Simulation summary

Compound  Space group  System  Functional  Remark  Mass-weighted structural difference ΔQ = (Σ m_i ΔR_i²)^½ between charge states 0 and -1 [amu^½ Å]  Maximum atomic displacement between charge states 0 and -1 [Å]
monoclinic HfO2  P21/c  hafnium-site sodium (Na_Hf), net magnetization 1 μB (q = 0), 0 μB (q = -1), metastable geometry for q = 0  DD-r2SCAN  -  3.33  0.17
beta-Si3N4  -  nitrogen-site germanium (Ge_N), 3-fold Si-coordinated N site, mean distance 1.73 Å, total magnetic moment 1 μB for q = 0 and 0 μB for q = -1, metastable configuration for q = -1  DFT-HSE06  one charge is never the lowest (negative U)  0.96  0.14